crystal	system	functional	remark	D(E) averaged from about 0.2 eV below to about 0.2 eV above EF [states/eV per atom]
bcc indium (111) surface	5.5 Å film	PBE	doubtful	0.550